First-principles data

We ran DFT-PBE on LaBeI [P-3m1] and found that its magnetization M is 0.00 μB/atom.

When rhombohedral Pb₂Pd₅Se₆ [R3̄m, #166] is calculated with DFT-r2SCAN, the magnetization M is 0.00 μB/atom.

We ran r2SCAN+rVV10 on CdInPSe4 [I-4] and found that its magnetization M is 0.00 μB/atom.

When orthorhombic TeO₂ [Pbcn, #60] is calculated with DFT-PBE, the magnetization M is 0.00 μB/atom.